NH₂-terminated α-cristobalite SiO₂(101) at 4.9 NH₂ nm⁻², etch step (*O)3Si(NH2) + HF(g) → (*O)2SiF(NH2) + *OH (HF breaking the Si-O back bond), 1.63 nm² cell by RPBE//r2SCAN+rVV10 (remark: not checked against measurements; the surface is metastable, as it has a lower form) → pre-reaction adsorption energy (negative = favorable) -0.43 eV, energy of reaction (infinitely separated reactants to product) 0.59 eV, ΔE_rxn (separated reactants → product, best site found) -0.14 eV
Co (P63/mmc), free-standing 1.19 nm thick (0001) film, 6 atomic layers, with 9.6 O atoms/nm² adsorbed in an ordered layer on the top face by r2SCAN on rescaled PBEsol geometries (remark: not checked against measurements) → [E(slab + n O) − E(slab) − (n/2) E(O₂)]/n without ZPE -2.37 eV
TiO₂ (amorphous), reaction Ti-O + H2S → Ti-SH + H-O of one molecule with one Ti-O bond, at one 1.96 Å bond picked as typical, with the attacked Ti bonded to 6 O, and the leaving O to 3 Ti at angles of 99° and 102° to the bond by r2SCAN on r2SCAN+rVV10 geometries (remark: not checked against measurements; a learned potential made the glass; other bonds change too; the search is unsure in glasses with a metal) → ΔE(free molecule + empty glass → pre-reaction complex) 2.96 eV
a-InGaZnO (In:Ga:Zn = 1:4:1), Ga atom (bonded to 4 O; 3.66 Å from the defect) at an O vacancy (charge 0; the missing O was bonded to 2 Ga and 1 Zn; nearest metals Ga at 1.6 Å, Zn at 1.7 Å, Ga at 2.2 Å, Ga at 2.6 Å and In at 3.3 Å) by DFT-r2SCAN (remark: such values missed their lab check; a learned potential made the glass) → C_Q (e²qQ/h) of ⁷¹Ga 11.3 MHz, electric-field-gradient (EFG) asymmetry η 0.85
ordered Hf₀.₅Zr₀.₅O₂ (Pc, #7), C(O), on the O site with 2 Hf + 2 Zr neighbours at a mean 2.19 Å, net spin 0 μB at charge +2 and 1 μB at charge +1, in a metastable form at charge +1 by DD-r2SCAN (remark: it has rearranged away from the named sites; one charge is never the lowest (negative U); from an extrapolated curve; such barriers missed their lab check, and real ones can be far lower) → classical electron-capture energy barrier from the crossing of the configuration-coordinate curves, initial charge +2 0.08 eV
reactant complex of the gas-phase oxygen transfer Rh(MeCp) + N2O → RhO(MeCp) + N2, triplet by r2SCAN-D4//ωB97X-D3(BJ) (remark: not checked against measurements) → 298 K enthalpy referenced to the isolated reactants -109.2 kJ mol⁻¹
BeO (P6₃mc, #186), wurtzite structure, in tension along [0001], other stresses relaxed by DFT-r2SCAN (remark: this method missed its lab check) → ideal tensile strength (first maximum of the true stress) 31.2 GPa, σ_ideal/E 0.067
In-As bond oxidation in an aqueous medium with H₂O₂ as the oxidizing agent (InAs represented by an In(OH)₂(H₂O)-AsH₂ cluster), 2 further explicit waters, etchant at 1 mol/L, multistep oxidation by LC-ωPBE-D3(BJ)/SMD//B3LYP-D4 (remark: this method missed its lab check; the metal has fewer neighbors than in many solids, so may react far more easily than its film; the metal may hold too few waters; ωB97M-V's barriers on metals are below measured ones) → free energy of activation ΔG_act (25 °C, max. rise from reactants or any prior minimum) 153.5 kJ mol⁻¹, log10 of the reaction rate per bond in 1/s from the Eyring equation at 25 °C with 1 M etchant -14.1
N_O defect near the interface of SiO₂ with the polar faces of GaN, 2.0 Å into the amorphous SiO2 from interface 2, the N face, (000-1), of GaN against SiO2, at a site bonded to 1 Ga + 1 Si by DFT-HSE06 (remark: one site in one model) → M_tot (spin) for charge state +1 0.00 μ_B, distance from the N atom to its nearest bonded neighbor, O, in the +1 charge state 1.478 angstrom, IAO charge of the N atom, charge state +1 -0.60 e
amorphous oxide of In and Zn in the atomic ratio 1:3, Zn atom (with a share of the trapped electrons; neighbours O at 1.93 and 2.05 Å; nearest metal Zn at 2.58 Å; 1.93 Å from the defect) at an O vacancy holding one H (charge -1; as H on metal; the missing O was bonded to 2 In and 2 Zn; nearest metals Zn at 1.9 Å, In at 1.9 Å, Zn at 2.1 Å, In at 2.4 Å and Zn at 2.7 Å) by DFT-r2SCAN (remark: such values missed their lab check; a learned potential made the glass; it may ionize in a larger cell; metals trap two of the electrons, and in HSE06 such forms are almost never as stable as charge +1) → C_Q (e²qQ/h) of ⁶⁷Zn 37.7 MHz, electric-field-gradient (EFG) asymmetry η 0.68
beta-Si₃N₄, (C(Si) + Ti(Si)) complex, net spin 1 μB at charge -1 and 0 μB at charge -2, in a metastable form at charge -2 by DFT-HSE06 (remark: it has rearranged away from the named sites; a lower electronic state was found; one vibration describes it poorly; such values missed their lab check) → electron–phonon coupling strength (Huang–Rhys factor) in charge state -1, from the geometry of charge state -2 50, accepting-mode phonon energy ħΩ for charge state -1, along the -1/-2 configuration coordinate 35 meV, electron–phonon coupling strength (Huang–Rhys factor) in charge state -2, from the geometry of charge state -1 39, accepting-mode phonon energy ħΩ for charge state -2, along the -1/-2 configuration coordinate 36 meV, luminescence band width at 0 K for capture of a hole by the defect with charge -2 0.55 eV
gas-phase dissociation Zr(GeH3)(NMe2)3 → Zr(GeH3)(NMe2)2 + NMe2 by PBE0-D3(BJ)//ωB97X-D3(BJ) (remark: not checked against measurements) → bond strength (BDE, 0 K) 3.88 eV
Mo (Im-3m), Cl-Cl pair (Cl on Mo's site), 108-site supercell, 3.01 Å apart, on lattice sites 3.15 Å apart, sharing no host neighbours by DFT-r2SCAN → change in total relaxation volume on association of the two defects 1.6 Å^3, maximum host-atom displacement 0.08 angstrom, Bader charge on Cl (lower of 2 distinct values) -0.80 e, net Bader charge of chlorine, the higher of its 2 different values -0.78 e, nearest-neighbor Cl–Mo distance (smaller of 2 distinct values) 2.47 angstrom, shortest Cl-Mo interatomic distance, higher of 2 distinct values 2.48 angstrom
amorphous In-Ga-Zn oxide (In:Ga:Zn = 2:1:3), Zn atom (bonded to 4 O; 2.02 Å from the defect) at an O vacancy (charge +2; the missing O was bonded to 1 Ga and 2 Zn; nearest metals Zn at 2.0 Å, Ga at 2.4 Å, Zn at 2.7 Å, Zn at 2.8 Å and Ga at 3.3 Å) by HSE06 on r2SCAN geometries (remark: such values missed their lab check; a learned potential made the glass; includes a lasting rearrangement of the glass) → C_Q (e²qQ/h) of ⁶⁷Zn 26.8 MHz
amorphous Ga-Zn oxide (Ga:Zn = 1:5), Zn atom (with a share of the trapped electrons; neighbours O at 1.94, 2.01 and 2.22 Å; nearest metal Zn at 2.32 Å; 2.02 Å from the defect) at an O vacancy holding one H (charge -1; as H on metal; the missing O was bonded to 5 Zn; nearest metals Zn at 2.0 Å, Zn at 2.0 Å, Zn at 2.2 Å, Zn at 2.4 Å and Zn at 2.5 Å) by DFT-r2SCAN (remark: such values missed their lab check; a learned potential made the glass; it may ionize in a larger cell; metals trap two of the electrons, and in HSE06 such forms are almost never as stable as charge +1) → C_Q (e²qQ/h) of ⁶⁷Zn 24.9 MHz, electric-field-gradient (EFG) asymmetry η 0.66
gas-phase dissociative electron attachment e⁻ + WCp(CO) → W(CO) + Cp⁻ by CCSD(T)//ωB97X-D3(BJ) (remark: not checked against measurements; a ground state's spin is unsure) → thermochemical threshold E_th(0 K) 2.81 eV